Calculated properties

- TiPtSi(001) (Pnma), terminated by Pt over Si: r²SCAN outward displacement of the outermost Pt atoms relative to the slab centre -0.20 Å
- SrRh2P2(001) (I4/mmm), terminated by half a plane of Sr over P: r²SCAN outward displacement of the outermost Sr atoms relative to the slab centre -0.41 Å
- Cu2MoO5 (C2/m), (100) surface, ending in 2 O over Cu: r²SCAN outward displacement of the outermost O atoms relative to the slab centre -0.14 Å
- Co3Ni8(31-2) (C2/m), terminated by Co3Ni8 over Co3Ni8: r²SCAN outward displacement of the outermost Co atoms relative to the slab centre -0.04 Å, outward displacement of the outermost Ni atoms relative to the slab centre -0.03 Å
- TiGeO4(100) (I-4m2), terminated by TiGeO4 over TiGeO4: r²SCAN outward displacement of the outermost Ge atoms relative to the slab centre -0.10 Å, outward displacement of the outermost Ti atoms relative to the slab centre -0.18 Å
- Ho2ReB6(100) (Pbam), terminated by B over half a plane of B and Ho: r²SCAN outward displacement of the outermost B atoms relative to the slab centre -0.34 Å
- Ba5Au2In(001) (I4/mcm), terminated by half a plane of In over 2 Ba: r²SCAN outward displacement of the outermost In atoms relative to the slab centre -0.53 Å
- As2Se2S(201) (C2/m), terminated by Se over S: r²SCAN+rVV10 outward displacement of the outermost Se atoms relative to the slab centre -0.03 Å
- MgGa2TeO6 (C2/c), (100) surface, ending in Ga over O: r²SCAN outward displacement of the outermost Ga atoms relative to the slab centre -0.07 Å
- SrSb2(10-2) (P2_1/m), terminated by Sb over SrSb: r²SCAN+rVV10 outward displacement of the outermost Sb atoms relative to the slab centre 0.20 Å
- MgNi2Sn (Fm-3m), (111) surface, ending in half a plane of Mg over Ni: r²SCAN outward displacement of the outermost Mg atoms relative to the slab centre -0.07 Å
- Ir3Si7 (Im-3m), (111) surface, ending in half a plane of Si over Ir3Si3: r²SCAN outward displacement of the outermost Si atoms relative to the slab centre -0.17 Å
- Mg4RhCu (I422), (110) surface, ending in half a plane of Mg over Mg: r²SCAN outward displacement of the outermost Mg atoms relative to the slab centre -0.18 Å
- Bi4MnS7(010) (C2/m), terminated by Bi4MnS7 over Bi4MnS7: r²SCAN outward displacement of the outermost Mn atoms relative to the slab centre -0.59 Å
- Sc4TeSe(001) (P2_1/m), terminated by Te over Sc: r²SCAN outward displacement of the outermost Te atoms relative to the slab centre 0.05 Å
- LaNi (Cmcm), (001) surface, ending in LaNi over LaNi: r²SCAN outward displacement of the outermost La atoms relative to the slab centre -0.03 Å, outward displacement of the outermost Ni atoms relative to the slab centre -0.32 Å